At the DFT-HSE06 level, a Ge dangling bond (backed by two Si and one Ge) with N in place of the Ge near the interface of SiO2 on relaxed Si0.25Ge0.75(001) (0.9 Å into the Si0.25Ge0.75 from interface 1) (remark: one site in one model; one charge is only metastable; this method missed its lab check) shows a transition level above valence band of Si0.25Ge0.75 (0/-1) of 0.90 eV and a transition level above valence band of Si0.25Ge0.75 (0/-2) of 0.86 eV. According to rev-vdW-DF2//r2SCAN+rVV10, the etch reaction Fe(s) + 2 HCl(g) + PMe3(g) → FeCl2(PMe3)(g) + H2(g) of bulk Fe (Im-3m) (remark: only r2SCAN+rVV10 has a lab check's verdict) has an overall reaction energy per atom removed of -0.35 eV. At the harmonic transition-state theory on r2SCAN+rVV10//rev-vdW-DF2 level, the reaction Ru(cymene)(chd)* + O* → Ru(cymene)* + cyclo[CH(O)CH2CH2CHCHCH]* on Ru(10-15) (chd: 1,3-cyclohexadiene, cymene: p-cymene) (remark: the same calculation in rev-vdW-DF2 missed its lab check on barriers; an adsorbate's ring lies on the surface, and has nearly left its metal; the barrier may be far too high, as the path may not begin at the reactant's lowest pose; only an estimate, as no saddle converged) shows a log10 of the forward rate constant in s⁻¹ (200 °C, per site at unit coverages) of -5.7, a log10 of the forward rate constant in s⁻¹ (300 °C, per site at unit coverages) of -2.3, a log10 of the forward rate constant in s⁻¹ (400 °C, per site at unit coverages) of 0.1 and a log10 of the backward rate constant in s⁻¹ (300 °C, per site at unit coverages) of 3.5. According to PBEsol ΔSCF on r2SCAN geometries, a F dopant on an O site neighboring an O vacancy in HfSiO₄ (I4₁/amd) (charge +3, atom: O with 2 Si at 1.70 to 1.72 Å and 2 Hf at 2.35 to 2.52 Å, 1.7 Å from the defect) (remark: such values missed their lab check) has a core-level O 1s binding-energy shift (relative to the perfect crystal) of 2.84 eV. According to r2SCAN ΔSCF on HSE06 geometries, an Al atom (bonded to 5 O at 1.76 to 1.95 Å; 2.2 Å from the defect's centre; 0.9 Å into the amorphous Al2O3 from the interface) at an O vacancy with added H (charge +3; 1.2 Å into the amorphous HfO2 from the interface) in a stack of bilayer of a-HfO₂ on top of a-Al₂O₃ (remark: atoms' shifts narrowly missed their lab check; one small model of the interface; includes a wider rearrangement of the stack; atoms move off their sites; the passivant doesn't stay bonded at the defect; the frozen core made Al's shifts 12% off in test molecules) has a core-level Al 2p binding-energy shift (relative to the same atom without the defect) of 0.89 eV. At the HSE06 on r2SCAN geometries level, cadmium-doped 4H-SiC (P6_3mc) containing 3.0×10²¹ cm⁻³ of substitutional Cd_C (6.25% of that sublattice) (periodic array of neutral dopants, site beside 4 Si (hexagonal), at the undoped r2SCAN lattice, site symmetry 3m, no spin-orbit coupling) (remark: not checked against measurements; the structure may be peculiar to so small a cell; another form is close in energy, and other methods may prefer it) shows a band velocity relative to the undoped band's (corrected for the array's band folding, valence band, at the level that one hole per dopant would reach) of 0.73, a spectral weight kept by the unfolded band (valence band, at the level that one hole per dopant would reach) of 64 %, a share of the band on Cd (valence band, at the level that one hole per dopant would reach) of 0.3 % and a share of the band on the replaced atom before doping (valence band, at the level that one hole per dopant would reach) of 4.6 %. According to DFT-r2SCAN, a Zn atom (bonded to 3 O and 1 H; to 4 O without the defect; 1.92 Å from the defect) at an O vacancy holding two H (charge 0; as two H on metals; the missing O was bonded to 1 Ga and 3 Zn; nearest metals Zn at 2.0 Å, Ga at 2.2 Å, Zn at 2.3 Å, Zn at 2.3 Å and Ga at 3.3 Å) in amorphous Ga-Zn oxide (Ga:Zn = 1:2) (remark: such values missed their lab check; a learned potential made the glass) has a quadrupole coupling C_Q of ⁶⁷Zn of 37.9 MHz and a field-gradient asymmetry η of 0.24. According to ωB97X-D3(BJ), the product complex of the gas-phase reaction Al(CH3CH(CH3)O)(CH3)2 + Si(OH)3(Si(OH)3) → Al(CH3CH(CH3)O)(Si(OH)3)(CH3) + Si(OH)3(CH3) (singlet; second reactant: a molecular model of an oxygen vacancy, which is an Si-Si bond; surface modeled: silica) has a Si-C distance (bond that the reaction forms) of 1.84 Å and a Si-C Mayer bond order (bond that the reaction forms) of 1.22. At the harmonic transition-state theory on r2SCAN+rVV10//rev-vdW-DF2 level, the reaction Mo(C6H6)2* → Mo(cyclo[CCHCHCHCHCH])(C6H6)* + H* on Mo(111) (remark: the same calculation in rev-vdW-DF2 missed its lab check on barriers; an adsorbate's ring lies on the surface, and has nearly left its metal) shows a log10 of the backward rate constant in s⁻¹ (300 °C, per site at unit coverages) of -29.0. At the HSE06 on r2SCAN geometries level, an In atom (bonded to 6 O; to 5 O without the defect; 3.45 Å from the defect) at interstitial H (charge -1; as a hydroxyl; nearest metals Zn at 2.6 Å, In at 2.7 Å, In at 3.0 Å, In at 3.1 Å and In at 3.1 Å) in amorphous In-Ga-Zn-O (In:Ga:Zn = 2:1:1) (remark: such values missed their lab check, which had only other elements; a learned potential made the glass; metals trap two of the electrons, and in HSE06 such forms are almost never as stable as charge +1; includes a lasting rearrangement of the glass) shows a quadrupole coupling C_Q of ¹¹⁵In of 201 MHz. At the RPBE level, a single Co adatom on one layer of pseudomorphic Cu on Rh(111) (remark: the same calculation in r2SCAN+rVV10 missed its lab check on metal adatoms; the added element's arrangement is assumed) shows an adsorption energy from the free atom (negative if bound) of -2.594 eV. At the HSE06-D3(BJ)//r2SCAN+rVV10 level, the etch step (*N)2SiF2 + CHF3(g) → (*N)SiF3 + *N(CHF2) (CHF3 breaking the Si-N back bond; once the site has reacted with 1 HF; the site also has a dative bond to *NH2) on F/NH-terminated β-Si₃N₄(0001) (6.0 F/nm², 6.0 NH/nm²) (1.50 nm² cell) (remark: not checked against measurements) shows an adsorption energy before reaction (negative if bound) of -0.22 eV and a reaction energy (from the separated reactants to the product) of 0.48 eV.